GGA-PBEsol predicts that the band of the Si-O stretch of OH bonded to Si (the lower in wavenumber of 2 such; one mode per cell) at the reacting site after the step O-H* + SiMe3(NMe2) → O-SiMe3* + HNMe2 on (0001) surface of α-quartz SiO2 bearing 9.7 geminal silanols per nm² (cell covering 1.4 square nanometres) (remark: not checked against measurements; the product may have lower forms; less sure, as it couples to atoms that were held; rough, from few k-points) has an infrared intensity (per cell, summed over both in-plane directions) of 400 km/mol.
GGA-PBEsol predicts that the band of the bend of OH bonded to two Hf (the 3rd highest in wavenumber of 4 such; one mode per cell) at the reacting site after the step O-H* + SiCl4 → O-SiCl3* + HCl on hydroxylated monoclinic HfO2(-111) slab carrying 2.3 bridging and 2.3 terminal OH groups per square nanometer (cell covering 1.3 square nanometres) (remark: not checked against measurements; the product may have lower forms; less sure, as it couples to atoms that were held) has an infrared intensity (per cell, field normal to the surface) of 19 km/mol.
GGA-PBEsol predicts that the band of the umbrella of SiH3 bonded to Si (one mode per cell) at the reacting site after the step SiH3Cl(g) → SiH3* + Cl* (at the two atoms of one dimer (bare Si and bare Si)) on Si(001)-(2×1):H surface (termination intact outside the sites involved) (cell covering 2.4 square nanometres) (remark: not checked against measurements; the product may have lower forms) has an infrared intensity (per cell, field normal to the surface) of 99 km/mol.
GGA-PBEsol predicts that the band of the torsion of CH3 bonded to N (4 modes per cell) at the reacting site after the step Hf(NEtMe)4 → Hf(NEtMe)3* + NEtMe* on pristine Ge(100) in the p(2×2) asymmetric-dimer structure (cell covering 1.3 square nanometres) (remark: not checked against measurements; another conformer than in r2SCAN+rVV10; the product may have lower forms) has an infrared intensity (per cell, field normal to the surface) of 1.6 km/mol.
r²SCAN+rVV10 gives the band of the rock of CH3 bonded to C (4 modes per cell) at the reacting site after the step Ru(dmbd)(CO)3 → Ru(dmbd)(CO)2* + CO* (dmbd = 2,3-dimethylbutadiene) on W(110) (clean) (cell covering 1.1 square nanometres) (remark: not checked against measurements; the product may have lower forms) an infrared intensity (per cell, field normal to the surface) of 15 km/mol.
GGA-PBEsol gives the band of the twist of NH2 bonded to Hf and Si (mixed with the wag of NH2 bonded to Hf and Si; the higher in wavenumber of 2 such; one mode per cell) at the reacting site before the step N-H* + N-Hf(NH2)3* → (N)2Hf(NH2)2* + NH3 (earlier: HfCl4 binds at N-H and loses Cl as HCl, then NH3 replaces the grafted group's Cl with NH2, releasing HCl (three times)) on β-Si3N4(0001) with 6.0 NH2/nm² and 6.0 NH/nm² (cell covering 1.5 square nanometres) (remark: not checked against measurements) an infrared intensity (per cell, field normal to the surface) of 17 km/mol.
rev-vdW-DF2 gives the band of the antisymmetric deformation of CH3 bonded to Al (2 modes per cell) at the reacting site after the step AlMe2(OiPr) → AlMe(OiPr)* + Me* on Ru(0001) (clean) (cell covering 1.0 square nanometres) (remark: not checked against measurements; the product may have lower forms) an infrared intensity (per cell, field normal to the surface) of 0.0 km/mol.
GGA-PBEsol gives the band of the O-H stretch of OH bonded to two Al (the higher in wavenumber of 2 such; 3 modes per cell) at the reacting site before the step Ru(dmbd)(CO)3 → Ru(dmbd)(CO)2* + CO (dmbd = 2,3-dimethylbutadiene) on hydroxylated α-Al2O3(0001) slab bearing 15.3 bridging OH per square nanometer of surface (cell covering 1.4 square nanometres) (remark: not checked against measurements) an infrared intensity (per cell, field normal to the surface) of 35 km/mol.
GGA-PBEsol predicts that the band of the in-plane vibration of H bonded to three Mo (the lower in wavenumber of 2 such; one mode per cell) at the reacting site before the step F* + H* → HF (earlier: HF dissociates at a bond to H) on bare Mo(110) (1.1 nm² cell) (remark: not checked against measurements) has an infrared intensity (per cell, field normal to the surface) of 0.3 km/mol.
GGA-PBEsol predicts that the band of the C-C stretch of CH3 bonded to C (one mode per cell) at the reacting site before the step O-H* + O-ZnEt* → (O)2Zn* + C2H6 (earlier: ZnEt2 binds at O-H and loses Et as C2H6) on amorphous InGaZnO4 with 6.9 OH per nm² (1.2 nm² cell) (remark: not checked against measurements; one small patch, and a learned potential made the glass) has an infrared intensity (per cell, field normal to the surface) of 0.0 km/mol.